{"compound": "Ga2Al6As5Sb3", "space_group": "Cm", "system": "neutral As interstitial, 48-atom cell, from the pure elements", "method": "optB88-vdW", "remark": "doubtful: it includes the strain energy of another functional's geometry", "E_form [eV]": 3.12}
{"compound": "trigonal Hf6MnAs2", "space_group": "P31m", "system": "neutral Mn antisite on the Hf site (MnHf) (14-fold site), calculated in a cell of 27 atoms", "method": "DFT-r2SCAN", "DOS near E_F (about ±0.4 eV) [states/eV per atom]": 0.659, "spin polarisation near the Fermi level [%]": -3.86, "total spin moment per cell [μ_B]": 5.494, "maximum local spin moment [μ_B]": 1.925}